DFT results

formula & space group & case & method & remark & result \\
\hline
V2MoAu & #123 & - & vdW-DF-cx & - & electronic density of states near the Fermi level (within about 0.2 eV) 1.110 states/eV per atom; avg. Fermi velocity v_F 2.682 10⁵ m/s \\
Ge4SiC3 & #156 & - & GFN1-xTB (tight binding) & - & electronic density of states near the Fermi level (within about 0.2 eV) 0.215 states/eV per atom \\
Ti4NiCu3 & #99 & - & WC & - & electronic density of states near the Fermi level (within about 0.2 eV) 0.627 states/eV per atom \\
VRh & #65 & - & PBEsol & - & electronic density of states near the Fermi level (within about 0.2 eV) 0.813 states/eV per atom; avg. Fermi velocity v_F 2.740 10⁵ m/s; polarization-averaged intraband plasma energy 4.041 eV; (ρλ)_avg over directions 11.12 10⁻¹⁶ Ω m² \\
FeNiSi2 & #123 & - & mBEEF & - & electronic density of states near the Fermi level (within about 0.2 eV) 0.262 states/eV per atom; avg. Fermi velocity v_F 6.177 10⁵ m/s; spin polarization near E_F -5.87 %; maximum local spin moment 1.305 μ_B \\
NbMo2Se2Te4 & #156 & -3% biaxial strain parallel to (0001) & r2SCAN & - & electronic density of states near the Fermi level (within about 0.2 eV) 0.511 states/eV per atom \\
WCu & P63/mmc & - & LDA & - & electronic density of states near the Fermi level (within about 0.2 eV) 1.010 states/eV per atom; avg. Fermi velocity v_F 3.086 10⁵ m/s \\
CdBi3N & #221 & - & TM & - & electronic density of states near the Fermi level (within about 0.2 eV) 0.587 states/eV per atom \\
Ag7P & #225 & - & PBEsol & doubtful & electronic density of states near the Fermi level (within about 0.2 eV) 0.282 states/eV per atom \\
NbTi & #65 & same cell size and shape as NbAl & HSE12 & - & electronic density of states near the Fermi level (within about 0.2 eV) 0.986 states/eV per atom; avg. Fermi velocity v_F 4.919 10⁵ m/s \\
Ga2Al2BSb5 & #160 & - & HSE06 & - & electronic density of states near the Fermi level (within about 0.2 eV) 0.020 states/eV per atom \\
Rh2PtCu2Al3 & #35 & - & HSE06 & doubtful: the k-mesh, or the interpolation on it, may be too coarse & electronic density of states near the Fermi level (within about 0.2 eV) 0.274 states/eV per atom \\
B2 NiMn & Pm-3m & +4.5% uniaxial strain along [111] & AM05 & - & electronic density of states near the Fermi level (within about 0.2 eV) 0.771 states/eV per atom; avg. Fermi velocity v_F 3.318 10⁵ m/s; spin polarization near E_F -63.98 %; maximum local spin moment 3.431 μ_B; energy relative to the unstrained structure 18.38 meV per atom; uniaxial normal stress (compression negative) 10.63 GPa \\
Pt2CuZn & #47 & - & HSE06 & - & electronic density of states near the Fermi level (within about 0.2 eV) 0.263 states/eV per atom; avg. Fermi velocity v_F 9.433 10⁵ m/s; VRH shear modulus G 62.74 GPa; aggregate Young's modulus Y (VRH) 169.6 GPa; Poisson's ratio (Hill) 0.352; longitudinal wave velocity of the polycrystalline aggregate 4.211 km s⁻¹ \\
TiCuZnCd & #47 & - & optB88-vdW & - & electronic density of states near the Fermi level (within about 0.2 eV) 0.869 states/eV per atom \\
MgZrZn & #129 & +3.6% biaxial strain parallel to (001) & HSE06 & - & electronic density of states near the Fermi level (within about 0.2 eV) 0.532 states/eV per atom; energy relative to the unstrained structure 2.479 meV per atom; average in-plane normal stress (+ tensile, − compressive) -0.504 GPa \\
La2PdIrGa4 & Amm2 & - & BEEF-vdW & doubtful: it relaxed to a cell whose proportions differ from the given one's by over 8% & electronic density of states near the Fermi level (within about 0.2 eV) 0.751 states/eV per atom \\
Cu2NiIn & #123 & - & LDA & - & electronic density of states near the Fermi level (within about 0.2 eV) 0.463 states/eV per atom; avg. Fermi velocity v_F 6.144 10⁵ m/s \\
NiSn & P63/mmc & - & BEEF-vdW & - & electronic density of states near the Fermi level (within about 0.2 eV) 0.563 states/eV per atom; avg. Fermi velocity v_F 6.738 10⁵ m/s \\
La2TeS & #194 & - & HSE06 & - & electronic density of states near the Fermi level (within about 0.2 eV) 0.251 states/eV per atom; VRH shear modulus G 37.32 GPa; aggregate Young's modulus Y (VRH) 95.12 GPa; c11 102.9 GPa; c12 46.26 GPa; c13 55.14 GPa \\
InZn & Pmmn & on the lattice of InSn & HSE06 & - & electronic density of states near the Fermi level (within about 0.2 eV) 0.455 states/eV per atom; avg. Fermi velocity v_F 11.26 10⁵ m/s \\
YScAg & #107 & - & PBEsol & - & electronic density of states near the Fermi level (within about 0.2 eV) 1.737 states/eV per atom; avg. Fermi velocity v_F 1.884 10⁵ m/s; VRH shear modulus G 25.43 GPa; aggregate Young's modulus Y (VRH) 67.37 GPa; c11 83.41 GPa; c12 51.53 GPa \\
HfTe2 & #186 & pressure: 1.5 GPa & LDA (VWN) & - & electronic density of states near the Fermi level (within about 0.2 eV) 0.312 states/eV per atom \\
ScRhCuAl & #216 & - & HSE06 & - & electronic density of states near the Fermi level (within about 0.2 eV) 0.440 states/eV per atom; avg. Fermi velocity v_F 6.730 10⁵ m/s; VRH shear modulus G 48.93 GPa; aggregate Young's modulus Y (VRH) 131.2 GPa; c11 182.2 GPa; c12 115.2 GPa \\
Ti2NbIn & #123 & - & r2SCAN+D3(BJ)-ATM & - & electronic density of states near the Fermi level (within about 0.2 eV) 0.946 states/eV per atom; avg. Fermi velocity v_F 3.369 10⁵ m/s \\
W4Rh & R-3m & on the lattice of Nb4Rh & r2SCAN & - & electronic density of states near the Fermi level (within about 0.2 eV) 1.198 states/eV per atom; polarization-averaged intraband plasma energy 4.780 eV; intraband plasma frequency ω_p (E ∥ ab) 4.540 eV; (ρλ)_avg over directions 8.483 10⁻¹⁶ Ω m²; ab-plane ρ × λ 9.055 10⁻¹⁶ Ω m²; c-axis resistivity–mean free path product 7.533 10⁻¹⁶ Ω m² \\
Mo4W5 & #164 & sheared by +3% between the [1-100] and [0001] axes & PBEsol & - & electronic density of states near the Fermi level (within about 0.2 eV) 0.518 states/eV per atom; energy relative to the unstrained structure 6.909 meV per atom; shearing stress (τ) 4.760 GPa \\
IrPd7 & #225 & - & HSE06 & doubtful & electronic density of states near the Fermi level (within about 0.2 eV) 1.184 states/eV per atom \\
BaIn2AgZn & I4mm & - & LDA & - & electronic density of states near the Fermi level (within about 0.2 eV) 0.546 states/eV per atom \\
Ba2Au4ZnGaIn2 & #21 & -1% biaxial strain parallel to (001) & LDA & - & electronic density of states near the Fermi level (within about 0.2 eV) 0.568 states/eV per atom \\
Ta2Ni & P4/nmm & - & HISS+SOC & doubtful: the k-mesh, or the interpolation on it, may be too coarse & electronic density of states near the Fermi level (within about 0.2 eV) 0.589 states/eV per atom \\
TaNb2HfC4 & P3m1 & - & r2SCAN+rVV10 & - & electronic density of states near the Fermi level (within about 0.2 eV) 0.467 states/eV per atom \\